Computed values

## Sc3SnO (P4/mbm)
BEEF-vdW results
remark: doubtful: it includes the strain energy of another functional's geometry
energy of formation: -1.51 eV/atom

## TiMn2S6 (C2/m)
rVV10 results
energy of formation: -0.93 eV/atom